First-principles data

We ran r2SCAN meta-GGA on the (110) surface of Cs2CrF6 (space group Fm-3m) (9.4 Å film) and found that its film thickness (nucleus to nucleus) is 8.812 Å.